Calculated properties

NaBaCrH₆ (No. 216) / r2SCAN / EFG tensor eigenvalue Vzz for Na 0.00 ×10²¹ V/m² / EFG tensor eigenvalue Vzz for Ba 0.024 ×10²¹ V/m² / asymmetry parameter of the electric field gradient at Ba 0.00 / modulus of the barium nuclear quadrupole coupling e²Qq/h 0.137 MHz / frequency of the uppermost Ba NQR line 0.068 MHz / EFG tensor eigenvalue Vzz for Cr 0.00 ×10²¹ V/m²
Ta₄W (No. 87) / r2SCAN / EFG tensor eigenvalue Vzz for Ta -3.44 ×10²¹ V/m² / asymmetry parameter of the electric field gradient at Ta 0.70 / modulus of the tantalum nuclear quadrupole coupling e²Qq/h 264 MHz / frequency of the uppermost Ta NQR line 53.6 MHz / EFG tensor eigenvalue Vzz for W -4.00 ×10²¹ V/m² / asymmetry parameter of the electric field gradient at W 0.00
Zr6AsS2 (Pnnm) / r2SCAN / EFG tensor eigenvalue Vzz for As -5.41 ×10²¹ V/m² / asymmetry parameter of the electric field gradient at As 0.91 / modulus of the arsenic nuclear quadrupole coupling e²Qq/h 40.7 MHz / frequency of the uppermost As NQR line 23.0 MHz
ZrPd₆Zn (No. 123) / r2SCAN / EFG tensor eigenvalue Vzz for Zr -3.34 ×10²¹ V/m² / asymmetry parameter of the electric field gradient at Zr 0.00 / modulus of the zirconium nuclear quadrupole coupling e²Qq/h 14.2 MHz / frequency of the uppermost Zr NQR line 4.26 MHz / EFG tensor eigenvalue Vzz for Zn 0.81 ×10²¹ V/m² / asymmetry parameter of the electric field gradient at Zn 0.00
Cs₂AgI₅ (No. 69) / r2SCAN+rVV10 / EFG tensor eigenvalue Vzz for Cs -3.45 ×10²¹ V/m² / asymmetry parameter of the electric field gradient at Cs 0.87 / modulus of the cesium nuclear quadrupole coupling e²Qq/h 0.286 MHz / frequency of the uppermost Cs NQR line 0.056 MHz / EFG tensor eigenvalue Vzz for Ag -15.5 ×10²¹ V/m² / asymmetry parameter of the electric field gradient at Ag 0.10
AgNbO(SeO₃)₂ (No. 63) / r2SCAN+rVV10 / EFG tensor eigenvalue Vzz for Ag 12.9 ×10²¹ V/m² / asymmetry parameter of the electric field gradient at Ag 0.17 / EFG tensor eigenvalue Vzz for Nb -12.1 ×10²¹ V/m² / asymmetry parameter of the electric field gradient at Nb 0.02 / modulus of the niobium nuclear quadrupole coupling e²Qq/h 93.9 MHz / frequency of the uppermost Nb NQR line 15.6 MHz
SrCoAgP (No. 129) / r2SCAN / EFG tensor eigenvalue Vzz for Sr -5.66 ×10²¹ V/m² / asymmetry parameter of the electric field gradient at Sr 0.00 / modulus of the strontium nuclear quadrupole coupling e²Qq/h 41.7 MHz / frequency of the uppermost Sr NQR line 6.95 MHz / EFG tensor eigenvalue Vzz for Co -2.13 ×10²¹ V/m² / asymmetry parameter of the electric field gradient at Co 0.00
CdPdRh₂O₆ (No. 65) / r2SCAN / EFG tensor eigenvalue Vzz for Cd -8.08 ×10²¹ V/m² / asymmetry parameter of the electric field gradient at Cd 0.30 / EFG tensor eigenvalue Vzz for Rh -6.22 ×10²¹ V/m² / asymmetry parameter of the electric field gradient at Rh 0.51
AgSb (No. 12) / r2SCAN / EFG tensor eigenvalue Vzz for Ag 5.11 ×10²¹ V/m² / asymmetry parameter of the electric field gradient at Ag 0.72 / EFG tensor eigenvalue Vzz for Sb -13.3 ×10²¹ V/m² / asymmetry parameter of the electric field gradient at Sb 0.23 / modulus of the antimony nuclear quadrupole coupling e²Qq/h 175 MHz / frequency of the uppermost Sb NQR line 51.9 MHz
Ca₂Mg₂GeSi (No. 99) / r2SCAN / EFG tensor eigenvalue Vzz for Mg 0.153 ×10²¹ V/m² / asymmetry parameter of the electric field gradient at Mg 0.93 / modulus of the magnesium nuclear quadrupole coupling e²Qq/h 0.739 MHz / frequency of the uppermost Mg NQR line 0.197 MHz / EFG tensor eigenvalue Vzz for Ge 3.73 ×10²¹ V/m² / asymmetry parameter of the electric field gradient at Ge 0.00
T2-MgAl2C2 (P-3m1) / r2SCAN / EFG tensor eigenvalue Vzz for Mg -0.30 ×10²¹ V/m² / asymmetry parameter of the electric field gradient at Mg 0.00 / modulus of the magnesium nuclear quadrupole coupling e²Qq/h 1.46 MHz / frequency of the uppermost Mg NQR line 0.439 MHz / EFG tensor eigenvalue Vzz for Al 2.51 ×10²¹ V/m² / asymmetry parameter of the electric field gradient at Al 0.00
Mg₃SeS₂ (No. 71) / r2SCAN / EFG tensor eigenvalue Vzz for Se -2.17 ×10²¹ V/m² / asymmetry parameter of the electric field gradient at Se 0.40 / EFG tensor eigenvalue Vzz for S 0.44 ×10²¹ V/m² / asymmetry parameter of the electric field gradient at S 0.39 / modulus of the sulfur nuclear quadrupole coupling e²Qq/h 0.746 MHz / frequency of the uppermost S NQR line 0.382 MHz
SrHf4S8 (R-3m) / r2SCAN / EFG tensor eigenvalue Vzz for Sr -3.92 ×10²¹ V/m² / asymmetry parameter of the electric field gradient at Sr 0.00 / modulus of the strontium nuclear quadrupole coupling e²Qq/h 28.9 MHz / frequency of the uppermost Sr NQR line 4.82 MHz
K₂AgMnBr₅ (No. 36) / r2SCAN+U+rVV10 / EFG tensor eigenvalue Vzz for Ag 4.32 ×10²¹ V/m² / asymmetry parameter of the electric field gradient at Ag 0.60 / EFG tensor eigenvalue Vzz for Mn -1.47 ×10²¹ V/m² / asymmetry parameter of the electric field gradient at Mn 0.54 / modulus of the manganese nuclear quadrupole coupling e²Qq/h 11.7 MHz / frequency of the uppermost Mn NQR line 3.34 MHz
SrZnOS (strontium zinc oxysulfide) (No. 29) / r2SCAN / EFG tensor eigenvalue Vzz for Sr -4.86 ×10²¹ V/m² / asymmetry parameter of the electric field gradient at Sr 0.95 / modulus of the strontium nuclear quadrupole coupling e²Qq/h 35.9 MHz / frequency of the uppermost Sr NQR line 5.51 MHz / EFG tensor eigenvalue Vzz for Zn 4.98 ×10²¹ V/m² / asymmetry parameter of the electric field gradient at Zn 0.41
CaHf₇O₁₅ (No. 2) / r2SCAN / EFG tensor eigenvalue Vzz for Ca -3.04 ×10²¹ V/m² / asymmetry parameter of the electric field gradient at Ca 0.60 / modulus of the calcium nuclear quadrupole coupling e²Qq/h 2.99 MHz / frequency of the uppermost Ca NQR line 0.618 MHz
Nb₃CuC (No. 63) / r2SCAN / EFG tensor eigenvalue Vzz for Cu -4.50 ×10²¹ V/m² / asymmetry parameter of the electric field gradient at Cu 0.69 / modulus of the copper nuclear quadrupole coupling e²Qq/h 23.9 MHz / frequency of the uppermost Cu NQR line 12.9 MHz / EFG tensor eigenvalue Vzz for C -0.27 ×10²¹ V/m² / asymmetry parameter of the electric field gradient at C 0.13
Tl₃AlCl₆ (No. 36) / r2SCAN+rVV10 / EFG tensor eigenvalue Vzz for Al 0.61 ×10²¹ V/m² / asymmetry parameter of the electric field gradient at Al 0.86 / modulus of the aluminum nuclear quadrupole coupling e²Qq/h 2.16 MHz / frequency of the uppermost Al NQR line 0.586 MHz
Ba2CaAg3Bi4 (P-4m2) / r2SCAN+rVV10 / EFG tensor eigenvalue Vzz for Ba 3.04 ×10²¹ V/m² / asymmetry parameter of the electric field gradient at Ba 0.45 / modulus of the barium nuclear quadrupole coupling e²Qq/h 17.4 MHz / frequency of the uppermost Ba NQR line 8.97 MHz / EFG tensor eigenvalue Vzz for Ca -0.60 ×10²¹ V/m² / asymmetry parameter of the electric field gradient at Ca 0.00
cubic perovskite sodium metatantalate / r2SCAN / EFG tensor eigenvalue Vzz for Na 0.00 ×10²¹ V/m² / EFG tensor eigenvalue Vzz for Ta 0.00 ×10²¹ V/m² / EFG tensor eigenvalue Vzz for O 1.41 ×10²¹ V/m² / asymmetry parameter of the electric field gradient at O 0.00 / modulus of the oxygen nuclear quadrupole coupling e²Qq/h 0.872 MHz / frequency of the uppermost O NQR line 0.262 MHz
Li₃RaAs₂ (No. 12) / r2SCAN / EFG tensor eigenvalue Vzz for Ra -8.44 ×10²¹ V/m² / asymmetry parameter of the electric field gradient at Ra 0.78
C₁₆H₄AgCl₄N₈ (No. 88) / r2SCAN+rVV10 / EFG tensor eigenvalue Vzz for Ag 5.27 ×10²¹ V/m² / asymmetry parameter of the electric field gradient at Ag 0.00 / EFG tensor eigenvalue Vzz for H 2.70 ×10²¹ V/m² / asymmetry parameter of the electric field gradient at H 0.09 / modulus of the hydrogen nuclear quadrupole coupling e²Qq/h 0.187 MHz / frequency of the uppermost H NQR line 0.144 MHz
SrUO2(TeO3)2 (C2/m) / r2SCAN+rVV10 / EFG tensor eigenvalue Vzz for Te -51.1 ×10²¹ V/m² / asymmetry parameter of the electric field gradient at Te 0.27
Rb₃Na₃CaBr₈ (No. 166) / r2SCAN+rVV10 / EFG tensor eigenvalue Vzz for Rb -4.14 ×10²¹ V/m² / asymmetry parameter of the electric field gradient at Rb 0.32 / modulus of the rubidium nuclear quadrupole coupling e²Qq/h 13.4 MHz / frequency of the uppermost Rb NQR line 6.79 MHz / EFG tensor eigenvalue Vzz for Na 0.179 ×10²¹ V/m² / asymmetry parameter of the electric field gradient at Na 0.20
SrLaTiO₄ (No. 39) / r2SCAN+U / EFG tensor eigenvalue Vzz for Sr -5.84 ×10²¹ V/m² / asymmetry parameter of the electric field gradient at Sr 0.53 / modulus of the strontium nuclear quadrupole coupling e²Qq/h 43.1 MHz / frequency of the uppermost Sr NQR line 7.01 MHz / EFG tensor eigenvalue Vzz for La -14.9 ×10²¹ V/m² / asymmetry parameter of the electric field gradient at La 0.56
ZrCu4Zn4 (I4/mmm) / r2SCAN / EFG tensor eigenvalue Vzz for Zr -6.38 ×10²¹ V/m² / asymmetry parameter of the electric field gradient at Zr 0.00 / modulus of the zirconium nuclear quadrupole coupling e²Qq/h 27.2 MHz / frequency of the uppermost Zr NQR line 8.15 MHz / EFG tensor eigenvalue Vzz for Cu -2.13 ×10²¹ V/m² / asymmetry parameter of the electric field gradient at Cu 0.49
NbVPd₂ (No. 123) / r2SCAN / EFG tensor eigenvalue Vzz for Nb -1.31 ×10²¹ V/m² / asymmetry parameter of the electric field gradient at Nb 0.00 / modulus of the niobium nuclear quadrupole coupling e²Qq/h 10.1 MHz / frequency of the uppermost Nb NQR line 1.68 MHz / EFG tensor eigenvalue Vzz for V -0.25 ×10²¹ V/m² / asymmetry parameter of the electric field gradient at V 0.00
Na₄SrHg₃F₁₂ (No. 204) / r2SCAN / EFG tensor eigenvalue Vzz for Na -0.52 ×10²¹ V/m² / asymmetry parameter of the electric field gradient at Na 0.00 / modulus of the sodium nuclear quadrupole coupling e²Qq/h 1.31 MHz / frequency of the uppermost Na NQR line 0.655 MHz / EFG tensor eigenvalue Vzz for Sr 0.00 ×10²¹ V/m² / EFG tensor eigenvalue Vzz for F 8.50 ×10²¹ V/m²
PbGa₂Se₂S₂ (No. 66) / r2SCAN+rVV10 / EFG tensor eigenvalue Vzz for Pb -9.37 ×10²¹ V/m² / asymmetry parameter of the electric field gradient at Pb 0.52 / EFG tensor eigenvalue Vzz for Ga -3.08 ×10²¹ V/m² / asymmetry parameter of the electric field gradient at Ga 0.06 / modulus of the gallium nuclear quadrupole coupling e²Qq/h 12.7 MHz / frequency of the uppermost Ga NQR line 6.37 MHz
CuPd₂S₄ (No. 227) / r2SCAN / EFG tensor eigenvalue Vzz for Cu 0.00 ×10²¹ V/m² / EFG tensor eigenvalue Vzz for S -0.12 ×10²¹ V/m² / asymmetry parameter of the electric field gradient at S 0.00 / modulus of the sulfur nuclear quadrupole coupling e²Qq/h 0.200 MHz / frequency of the uppermost S NQR line 0.100 MHz
Ca₃Ga₉Ge₂ (No. 71) / r2SCAN / EFG tensor eigenvalue Vzz for Ge -7.25 ×10²¹ V/m² / asymmetry parameter of the electric field gradient at Ge 0.43 / modulus of the germanium nuclear quadrupole coupling e²Qq/h 34.3 MHz / frequency of the uppermost Ge NQR line 5.64 MHz
Ce(OH)2F (P21/m) / r2SCAN+U / EFG tensor eigenvalue Vzz for F -2.04 ×10²¹ V/m² / asymmetry parameter of the electric field gradient at F 0.45